According to DFT-LDA, Ti on the Hf site (TiHf) (site 2 of 2) in Hf2Zr2WC5 (space group #160) (Ti doping level: 25%) has an electronic DOS in a window of about ±0.4 eV centered on the Fermi energy of 0.243 states/eV per atom.

At the r2SCAN meta-GGA level, a neutral Al vacancy defect (VAl) in ordered PdIn0.75Al0.25 (space group #146) (calculated in a cell of 32 atoms) shows an electronic DOS in a window of about ±0.4 eV centered on the Fermi energy of 0.364 states/eV per atom.

At the DFT (PBEsol) level, a neutral Cu vacancy defect (VCu) (site 1 of 2) in ZrCu6Ga6 (space group #12) (calculated in a cell of 26 atoms) shows an electronic DOS in a window of about ±0.4 eV centered on the Fermi energy of 0.290 states/eV per atom.

According to WC, Sn substituting for Al in Ti2Cu3Al (space group P63/mmc) (1 in 6) has an electronic DOS in a window of about ±0.4 eV centered on the Fermi energy of 0.828 states/eV per atom, a spin polarization near E_F of 20.42 %, a total spin moment per cell of 16.69 μ_B and a largest local spin magnetic moment μ_spin of 1.189 μ_B.

At the DFT (PBEsol) level, P on the N site (PN) in Ba8AuN2 (space group #2) (1 of 6 replaced) shows an electronic DOS in a window of about ±0.4 eV centered on the Fermi energy of 0.968 states/eV per atom.

According to OFR2, Ru on the Fe site (RuFe) (next to 8 Fe) in Fe6Si (space group #166) (1 of 24 replaced) has an electronic DOS in a window of about ±0.4 eV centered on the Fermi energy of 0.763 states/eV per atom, a spin polarization near E_F of -11.51 %, a total spin moment per cell of 52.74 μ_B and a largest local spin magnetic moment μ_spin of 2.446 μ_B.

According to r2SCAN meta-GGA, P on the C site (PC) (site 3 of 3) in Hf4NbC5 (space group #166) (1 of 20 replaced) has an electronic DOS in a window of about ±0.4 eV centered on the Fermi energy of 0.204 states/eV per atom.

At the HSE06 hybrid DFT level, Zr substituting for W (site 3 of 3) in Ta6W5Al (space group C2/m) (1 in 10) shows an electronic DOS in a window of about ±0.4 eV centered on the Fermi energy of 0.591 states/eV per atom.

At the DFT (PBEsol) level, As substituting for Al in V3Al (space group Pm-3n) (12.5% As) shows an electronic DOS in a window of about ±0.4 eV centered on the Fermi energy of 1.413 states/eV per atom, a total spin moment per cell of 0.000 μ_B and a largest local spin magnetic moment μ_spin of 0.000 μ_B.

According to SCAN+rVV10, a neutral Os vacancy in BaOs4Sb12 (space group Im-3) (34-atom cell) has an electronic DOS in a window of about ±0.4 eV centered on the Fermi energy of 0.438 states/eV per atom.

At the HSE06 hybrid DFT level, neutral N in an interstitial position (N_i) in BaSrRhGe (space group #160) (calculated in a cell of 28 atoms) shows an electronic DOS in a window of about ±0.4 eV centered on the Fermi energy of 0.739 states/eV per atom.

According to r²SCAN+rVV10, neutral antisite In on the Al sublattice (InAl) in In5AlAs6 (space group #2) (calculated in a cell of 48 atoms) has an electronic DOS in a window of about ±0.4 eV centered on the Fermi energy of 0.462 states/eV per atom.